{"formula": "KCoO2", "sg": "Cmme", "xc": "DFT (LDA)", "remark": "doubtful: the gap is so narrow that the bands may be inverted", "hole effective mass (harmonic mean over directions) [m₀]": 0.826}
{"formula": "TiSiO4", "sg": "Cmmm", "xc": "LAK", "hole effective mass (harmonic mean over directions) [m₀]": 1.741}
{"formula": "H4MnO2Br2", "sg": "C2/m", "case": "+2% uniaxial strain along [010]", "xc": "r²SCAN+rVV10", "remark": "not the ground state; doubtful", "hole effective mass (harmonic mean over directions) [m₀]": 1.609}
{"formula": "WMoSe2Te2", "sg": "P-6m2", "case": "(0001) biaxial strain, ε = -0.75%", "xc": "r²SCAN+D3(BJ)", "hole effective mass (harmonic mean over directions) [m₀]": 0.634, "energy relative to the unstrained structure [meV atom⁻¹]": 1.670, "average in-plane stress (tensile positive) [GPa]": -1.486}